Simulation summary

stannite copper cadmium tin selenide in I4̄2m, point defect Ti(Cu), 1/10 substitution
functional: PBEsol
remark: doubtful
net spin magnetic moment per cell: 0.235 μB
maximum atom-resolved spin moment: 0.080 μB

paratellurite (tellurium dioxide), point defect Ag(Te), 1/16 substitution
functional: PBEsol
remark: doubtful: the moment doesn't fit the electron count, so bands are partly filled on this k-mesh
net spin magnetic moment per cell: 0.560 μB
maximum atom-resolved spin moment: 0.059 μB

TiBaF₅ in C2/c, neutral point defect Hᵢ, 42-atom host supercell
functional: PBEsol
net spin magnetic moment per cell: 5 μB
maximum atom-resolved spin moment: 0.687 μB

In2GaAl3Sb6 in P3m1, neutral In vacancy (site 1 of 2), 36-atom cell
functional: PBEsol
remark: doubtful: the moment doesn't fit the electron count, so bands are partly filled on this k-mesh
net spin magnetic moment per cell: 0.664 μB
maximum atom-resolved spin moment: 0.061 μB

AgTeO₃ in P2₁/m, point defect Br(Te) (6-fold site), 1/8 substitution
functional: PBEsol
net spin magnetic moment per cell: 1 μB
maximum atom-resolved spin moment: 0.305 μB

zinc silicate in I4̄2d, point defect Cr(Si), 1/4 substitution
functional: r2SCAN+rVV10
net spin magnetic moment per cell: 2 μB
maximum atom-resolved spin moment: 1.612 μB

GaInSe₂ in P6̄m2, neutral point defect V(In) (next to 1 In and 3 Se), 48-atom host supercell
functional: rVV10
remark: doubtful
net spin magnetic moment per cell: 0.333 μB
maximum atom-resolved spin moment: 0.023 μB

Al₂Ga₂ZnMgO₈ in Imm2, neutral point defect Mg(Ga), 28-atom host supercell
functional: WC
net spin magnetic moment per cell: 0.999 μB
maximum atom-resolved spin moment: 0.132 μB

Ba3SnO in Imma, neutral O vacancy, 30-atom cell
functional: PBEsol
remark: doubtful: the moment doesn't fit the electron count, so bands are partly filled on this k-mesh
net spin magnetic moment per cell: 1.191 μB
maximum atom-resolved spin moment: 0.031 μB

Ti2Mo2S7Te in P3m1, neutral Te-on-S antisite (site 6 of 7), 36-atom cell
functional: r2SCAN+D3(BJ)
remark: doubtful
net spin magnetic moment per cell: 2.476 μB

ferroelectric LiNbO3 in R3c, Zn substituting for Nb, 1 in 8
functional: PBEsol+U
net spin magnetic moment per cell: 3 μB
maximum atom-resolved spin moment: 0.638 μB

Cu2CoSnSe4 in I-42m, Zn substituting for Cu, 1 in 8
functional: r²SCAN
remark: doubtful
net spin magnetic moment per cell: 0.000 μB
maximum atom-resolved spin moment: 2.279 μB

lanthanum vanadate in P2₁/c, point defect Lu(V), 1/4 substitution
functional: OFR2
net spin magnetic moment per cell: 2 μB
maximum atom-resolved spin moment: 0.794 μB

aluminum arsenide, point defect Cu(Al), 1/16 substitution
functional: PBEsol
remark: doubtful: the moment doesn't fit the electron count, so bands are partly filled on this k-mesh
net spin magnetic moment per cell: 0.884 μB
maximum atom-resolved spin moment: 0.158 μB

CoRb₂I₄ in P2₁/m, neutral point defect V(I) (site 1 of 3), 28-atom host supercell
functional: PBEsol
net spin magnetic moment per cell: 11 μB
maximum atom-resolved spin moment: 2.222 μB

CrBiF₆ in R3̄, neutral point defect Crᵢ, 32-atom host supercell
functional: DD-PBE0
net spin magnetic moment per cell: 18 μB
maximum atom-resolved spin moment: 3.320 μB

Zn2Cr3GaSe8 in R-3m, neutral Se vacancy (next to 3 Cr and 1 Zn), 28-atom cell
functional: r²SCAN
remark: not the ground state; doubtful: the moment doesn't fit the electron count, so bands are partly filled on this k-mesh
net spin magnetic moment per cell: 19.78 μB
maximum atom-resolved spin moment: 3.394 μB

Na2AgTlF6 in R3, neutral Tl vacancy, 40-atom cell
functional: LDA
net spin magnetic moment per cell: 2.966 μB
maximum atom-resolved spin moment: 0.530 μB

SrCaGe in F-43m, Lu substituting for Ca, 1 in 8
functional: optB88-vdW
remark: doubtful: the moment doesn't fit the electron count, so bands are partly filled on this k-mesh
net spin magnetic moment per cell: 0.689 μB
maximum atom-resolved spin moment: 0.108 μB

α-germanium monosulfide, point defect W(Ge), 1/16 substitution
functional: optPBE-vdW
remark: doubtful: the moment doesn't fit the electron count, so bands are partly filled on this k-mesh
net spin magnetic moment per cell: 2.667 μB
maximum atom-resolved spin moment: 1.739 μB

TiZrMgO₅ in Cmc2₁, point defect N(O) (site 5 of 5), x_N = 5%
functional: PBEsol
net spin magnetic moment per cell: 1 μB
maximum atom-resolved spin moment: 0.596 μB

InSeO3F in P21/m, P substituting for O (2-fold site), 1 in 12
functional: r2SCAN+D3(BJ)-ATM
net spin magnetic moment per cell: 1 μB
maximum atom-resolved spin moment: 0.450 μB

MgFeRhPt in F-43m, Ag substituting for Rh, 1 in 8
functional: rMS-RPBEl
remark: doubtful
net spin magnetic moment per cell: 32.92 μB

lanthanum yttrium oxide in P6̄m2, point defect As(O), 1/18 substitution
functional: PBEsol
net spin magnetic moment per cell: 1 μB
maximum atom-resolved spin moment: 0.477 μB